First-principles data

* 2H-stannic sulfide: LDA calculated band gap 1.05 eV [measured: band gap = 2.1 eV (n-type)]
* Zn2HgS3 (P63mc): Stillinger-Weber (force field) shear modulus (Hill average) 26.94 GPa, Young's modulus (Hill average) 73.15 GPa, elastic constant C11 128.2 GPa, elastic constant C12 66.73 GPa, elastic constant C13 64.01 GPa, elastic constant C33 126.5 GPa
* ZnCoSi (P21/m): r2SCAN-L density of states within about 0.2 eV of the Fermi level 0.451 states/eV per atom
* Ga3La4Si5 (Cm): PET-OMat-S (machine-learned potential) formation energy -0.70 eV/atom